When monoclinic Cd2ZnTe3 (#9) is calculated with HSE06 hybrid DFT, the theoretical band gap is 1.67 eV. We ran HSE06 hybrid DFT on a (010)-oriented monoclinic Sn3Ge2Si surface (#8) (6.4 Å layer with hydrogen surface passivation) and found that its theoretical band gap is 1.93 eV.